crystal	method	activation barrier from the adsorbed reactant [eV]
CH3CH(CH3)NC(CH3)NC(CH2)CH2* → CH3CH(CH2)NC(CH3)NC(CH2)CH2* + H* on Cu(111)	RPBE//rev-vdW-DF2	1.55